Simulation summary

alpha-Al2O3 (space group R-3c), F on O's site next to a vacancy of O, charge 0, spin 1/2, about C1 symmetry, nucleus: O with 4 Al at 1.85 to 2.02 Å, 3.05 Å from the atom with the most spin by PBEsol on HSE06 geometries → a_iso(¹⁷O) -41.9 MHz, anisotropic ¹⁷O hyperfine coupling constant b (A∥ = a + 2b) -5.13 MHz, ¹⁷O quadrupolar coupling constant CQ 2.41 MHz, net spin within the atom's Voronoi cell 0.040 electrons
β-gallia (space group C2/m), fluorine-nitrogen pair (F_O–N_O), charge +1, spin 1/2, on the O site with 3 Ga at a mean 1.91 Å and the O site with 3 Ga at a mean 1.87 Å, about C1 symmetry, nucleus: O with 3 Ga at 1.80 to 1.97 Å, 2.88 Å from the atom with the most spin by HSE06 → a_iso(¹⁷O) -7.41 MHz, anisotropic ¹⁷O hyperfine coupling constant b (A∥ = a + 2b) -4.96 MHz, ¹⁷O quadrupolar coupling constant CQ 6.18 MHz, EFG asymmetry parameter η 0.13, net spin within the atom's Voronoi cell 0.028 electrons, local s-channel spin population (PAW-sphere projection) 0.001 electrons
m-hafnium dioxide, aluminum at the hafnium position, charge 0, spin 1/2, about C1 symmetry, nucleus: O with 1 Al at 1.93 Å and 2 Hf at 2.02 to 2.04 Å, 2.66 Å from the atom with the most spin by PBEsol on HSE06 geometries (remark: a lower, rearranged state exists) → a_iso(¹⁷O) -1.83 MHz, anisotropic ¹⁷O hyperfine coupling constant b (A∥ = a + 2b) -8.16 MHz, ¹⁷O quadrupolar coupling constant CQ -0.32 MHz, net spin within the atom's Voronoi cell 0.050 electrons
anatase titania (space group I41/amd), titanium vacancy defect, charge 0, spin 1, about C1 symmetry, nucleus: O with 1 O at 1.21 Å and 2 Ti at 2.47 to 2.69 Å, 1.21 Å from the atom with the most spin by r2SCAN on HSE06 geometries (remark: the state is in doubt; in a test radical the isotropic part was over 25% off the all-electron value) → a_iso(¹⁷O) -53.9 MHz, anisotropic ¹⁷O hyperfine coupling constant b (A∥ = a + 2b) 41.6 MHz